Calculated properties

With PBEsol, we obtain for Sn$_5$Ge$_3$ [P$\bar{4}$3m] (remark: doubtful: it includes the strain energy of another functional's geometry) an energy of mixing from Ge and Sn in the Fd-3m structure of 38.62 meV/atom. With PBEsol, we obtain for SnGe3 [P-4m2] (remark: doubtful: it includes the strain energy of another functional's geometry) an energy of mixing from Ge and Sn in the Fd-3m structure of 42.84 meV/atom.